| crystal | space group | functional | V/N [A^3/atom] |
|---|---|---|---|
| hexagonal CoSi | P6/mmm, No. 191 | r²SCAN | 12.2 |